First-principles data

Within LAK on r2SCAN geometries, a Zn atom (neighbours O at 1.92, 1.99 and 2.14 Å; H at 1.66 Å; nearest metal Ga at 2.94 Å; 1.66 Å from the defect) at an O vacancy holding two H (charge 0; as two H on metals; the missing O was bonded to 3 In and 1 Zn; nearest metals Zn at 1.9 Å, In at 2.2 Å, In at 2.2 Å, In at 2.3 Å and Ga at 3.1 Å) in amorphous InGaZnO4 quenched at 3 K/ps (remark: such values missed their lab check; a learned potential made the glass) is found to have a quadrupole coupling C_Q of ⁶⁷Zn of 19.0 MHz and a field-gradient asymmetry η of 0.24.